1. the reaction CH3CNHCH* → CH3CNHC* + H* on Ru(10-15): rev-vdW-DF2 transition-state C–H bond length for the bond being broken 1.50 angstrom, TS imaginary mode frequency with a frozen slab (absolute value) 682 cm⁻¹, net adsorbate charge at the transition state from Bader analysis -0.68 e, ΔZPE‡ (forward) -0.14 eV